Simulation summary

- h-BN (P6<sub>3</sub>/mmc), relaxed from P63/mmc: vdW-DF-cx (remark: doubtful: it includes the strain energy of another functional's geometry) energy per atom referenced to the Fmm2 structure -0.140 meV atom⁻¹